Crystal, Symmetry, Functional, Result
VPtGa, P21/m, r²SCAN, minimum Pt–Ga interatomic distance 2.58 Å; shortest V–V distance 2.60 Å
Al3 Co4 Ti2, P-3m1, r²SCAN, shortest Co–Co distance 2.39 Å; minimum Co–Al interatomic distance 2.43 Å; minimum Ti–Co interatomic distance 2.46 Å